- orthorhombic CrNb2CN2 in Immm, -3% biaxial strain in the (010) plane: r²SCAN longest distance from Nb to its first shell of neighbours 2.227 Å, strain normal to the (010) plane 1.373 %
- orthorhombic niobium (Nb) in Fddd, +1.5% biaxial strain in the (010) plane: GGA-PBEsol longest distance from Nb to its first shell of neighbours 2.965 Å, strain normal to the (010) plane -1.815 %
- monoclinic Ta3Nb3As3Sb2P in C2, at 2 GPa: r²SCAN longest distance from Nb to its first shell of neighbours 2.733 Å, change in volume -1.180 %
- orthorhombic Nb3B4 in Immm, -0.8% biaxial strain in the (100) plane: r²SCAN longest distance from Nb to its first shell of neighbours 2.549 Å, strain normal to the (100) plane 0.401 %
- orthorhombic NbTaV in Imma: r²SCAN longest distance from Nb to its first shell of neighbours 3.264 Å
- orthorhombic Ta2NbSi in Ama2, +1% biaxial strain in the (010) plane: r²SCAN longest distance from Nb to its first shell of neighbours 3.181 Å, strain normal to the (010) plane -0.956 %
- orthorhombic ordered Ta0.5Nb0.5Bi in Pmm2, -2% biaxial strain in the (010) plane: r²SCAN longest distance from Nb to its first shell of neighbours 2.887 Å, strain normal to the (010) plane 2.608 %
- R-niobium pentoxide in C2/m, +2% uniaxial strain along [010]: r²SCAN (remark: doubtful: two programs disagree under PBEsol) longest distance from Nb to its first shell of neighbours 2.205 Å
- orthorhombic NbPt in Amm2: r²SCAN longest distance from Nb to its first shell of neighbours 3.062 Å
- orthorhombic TiNbRu3Ga in Amm2, -1.5% uniaxial strain along [001]: r²SCAN longest distance from Nb to its first shell of neighbours 3.131 Å, mean transverse strain 0.474 %
- orthorhombic NbCuNi6 in Cmmm, -2% biaxial strain in the (001) plane: r²SCAN longest distance from Nb to its first shell of neighbours 2.603 Å, strain normal to the (001) plane 2.011 %
- orthorhombic aluminum niobate (AlNbO4) in Cmmm, +1.5% uniaxial strain along [100]: HSE06 longest distance from Nb to its first shell of neighbours 1.977 Å, mean transverse strain -0.121 %
- Zr2HfNbSe8 in C2/m, -1% biaxial strain in the (100) plane: r2SCAN+rVV10 longest distance from Nb to its first shell of neighbours 2.623 Å, strain normal to the (100) plane 0.707 %
- orthorhombic Nb3V2Cr in Cmmm, +1.2% biaxial strain in the (001) plane: r²SCAN longest distance from Nb to its first shell of neighbours 3.263 Å, strain normal to the (001) plane -1.333 %
- TaNb5As2P4 in Imm2, -2% biaxial strain in the (001) plane: r²SCAN longest distance from Nb to its first shell of neighbours 2.610 Å, strain normal to the (001) plane 1.964 %
- orthorhombic NbReMo2Se8 in Pmm2, -1.5% biaxial strain in the (010) plane: r2SCAN+rVV10 longest distance from Nb to its first shell of neighbours 2.559 Å, strain normal to the (010) plane 0.522 %
- orthorhombic NbRh5 in Cmmm, -1.2% biaxial strain in the (001) plane: r²SCAN longest distance from Nb to its first shell of neighbours 2.734 Å, strain normal to the (001) plane 1.108 %
- orthorhombic NbPd2 in Immm, -3% biaxial strain in the (100) plane: r²SCAN longest distance from Nb to its first shell of neighbours 2.942 Å, strain normal to the (100) plane 4.056 %
- orthorhombic NbMo2Si6 in C222, -1% biaxial strain in the (001) plane: r²SCAN longest distance from Nb to its first shell of neighbours 2.692 Å, strain normal to the (001) plane 0.455 %
- NbNi3 in Pmmn, -0.8% biaxial strain in the (010) plane: r²SCAN longest distance from Nb to its first shell of neighbours 2.599 Å, strain normal to the (010) plane 0.646 %
- orthorhombic Ta4ZrNbW2Co4 in Amm2, +0.75% biaxial strain in the (001) plane: r²SCAN longest distance from Nb to its first shell of neighbours 3.232 Å, strain normal to the (001) plane -0.825 %
- orthorhombic ordered Ta1.5Nb0.5Rh2In in Amm2, +0.8% biaxial strain in the (010) plane: r²SCAN longest distance from Nb to its first shell of neighbours 3.386 Å, strain normal to the (010) plane -0.767 %
- monoclinic Nb5Ga in P2/m, +0.75% uniaxial strain along [100]: r²SCAN longest distance from Nb to its first shell of neighbours 3.432 Å
- triclinic NbS2F2 in P-1, at 4 GPa: r2SCAN+D3(BJ) longest distance from Nb to its first shell of neighbours 2.126 Å, change in volume -8.351 %